1. Hg5S2Se2Te (space group I-4m2), Imm2 order with 57% unlike pairs: TPSS (remark: doubtful: it includes the strain energy of another functional's geometry) relative energy vs. the Imm2 ordering with 29% heteroatomic pairs -1.043 meV/atom